First-principles data

Q: What does DFT-PBEsol give for platinum palladium germanide (PtPdGe$_{2}$) in Pmc2$_{1}$?
A: The cell length a is 3.644 Å, the unit cell dimension b is 6.139 Å, the lattice parameter c is 5.728 Å, the mass density is 11.58 g/cm^3, the average nearest-neighbor distance ⟨d$_{NN}$⟩ is 2.485 Å and the minimum interatomic distance is 2.476 Å.

Q: What does DFT-PBEsol give for gallium aluminum antimonide (GaAl$_{4}$Sb$_{5}$) in R3m?
A: The cell length a is 4.349 Å and the lattice parameter c is 53.22 Å.

Task: estimate the DFT-PBE result for Fe2Ni2AuCu in Pm.
Answer: cell length a 4.467 Å, unit cell dimension b 2.659 Å, lattice parameter c 6.427 Å and cell angle beta (conventional cell) 91.14 degrees

Q: What does DFT-PBE give for a Cd-for-Li substitution in LiSiNO in Pca2$_{1}$ (1 in 8)?
A: The cell length a is 5.301 Å, the unit cell dimension b is 6.594 Å, the lattice parameter c is 4.832 Å, the mean dopant-site bond length (CN = 3) is 2.322 Å and the relative variation of the volume per atom is 5.088 %.

Task: estimate the DFT-PBEsol result for an As-for-Si substitution in Pt$_{2}$Si (diplatinum silicide) in I4/mmm (1 in 8).
Answer: cell length a 3.916 Å, lattice parameter c 6.070 Å, mean dopant-site bond length (CN = 8) 2.529 Å and relative variation of the volume per atom 1.451 %

Q: What does DFT-PBE give for AlAgSSe in Cc?
A: The cell length a is 8.318 Å, the unit cell dimension b is 8.331 Å, the lattice parameter c is 6.759 Å, the mass density is 4.365 g/cm^3, the average nearest-neighbor distance ⟨d$_{NN}$⟩ is 2.386 Å and the cell angle beta (conventional cell) is 127.0 degrees.

Q: What does DFT-PBE give for a F-for-O substitution (next to 1 Hf and 2 Ti) in HfTiO$_{4}$ (hafnium titanate) in I$\bar{4}$m2 (1 in 20)?
A: The cell length a is 3.949 Å, the lattice parameter c is 10.11 Å, the mean dopant-site bond length (CN = 3) is 2.226 Å and the relative variation of the volume per atom is 0.981 %.

Q: What does DFT-PBEsol give for Mn$_{3}$Sn intermetallic in P6$_{3}$/mmc?
A: The cell length a is 5.368 Å, the lattice parameter c is 4.248 Å, the mass density is 8.883 g/cm^3, the average nearest-neighbor distance ⟨d$_{NN}$⟩ is 2.497 Å and the minimum interatomic distance is 2.433 Å.

Q: What does DFT-PBE give for LiAg2 in P-3m1?
A: The cell length a is 2.925 Å, the lattice parameter c is 6.858 Å, the mass density is 7.277 g/cm^3, the average nearest-neighbor distance ⟨d$_{NN}$⟩ is 2.776 Å and the minimum interatomic distance is 2.776 Å.

Task: estimate the DFT-PBEsol result for a Ge-for-As substitution (site 4 of 4) in gallium aluminum arsenide (GaAlAs$_{2}$) in Cm (under -0.8% of biaxial strain in the (100) plane ({0001} on the underlying hexagonal axes), 1 in 16).
Answer: cell length a 14.98 Å, unit cell dimension b 3.983 Å, lattice parameter c 6.884 Å, mean dopant-site bond length (CN = 4) 2.445 Å and relative variation of the volume per atom 0.478 %

Task: estimate the DFT-PBEsol result for a F-for-O substitution (next to 1 W) in WO$_{3}$ (tungsten(VI) oxide) in P$\bar{4}$2$_{1}$m (4.17% F).
Answer: cell length a 7.531 Å, lattice parameter c 3.916 Å, mean separation between the doped site and its nearest neighbour (NN) 1.991 Å and relative variation of the volume per atom -0.101 %

Q: What does DFT-PBEsol give for TiCoCuAl intermetallic in P4mm?
A: The cell length a is 2.806 Å, the lattice parameter c is 6.429 Å, the mass density is 6.474 g/cm^3, the average nearest-neighbor distance ⟨d$_{NN}$⟩ is 2.495 Å and the minimum interatomic distance is 2.471 Å.